First-principles data

Calculations on the C$_\text{B}$ defect (site 1 of 2) in monoclinic Ga$_2$AlB$_2$As$_5$ (space group #8) (1 out of 12) with r2SCAN yield a lattice constant a of 19.71 Å, a lattice constant b of 3.763 Å, a lattice constant c of 5.267 Å, a mean distance from the doped site to its 4 nearest neighbours of 2.152 Å and a change in volume per atom of -0.072 %.